Calculated properties

According to vdW-DF-cx, HfZrPt2Se4Te4 (space group Cm) (remark: doubtful: it includes the strain energy of another functional's geometry) has an energy of mixing from HfPtSe2Te2 and ZrPtSe2Te2 in the P3m1 structure of -0.033 meV/atom.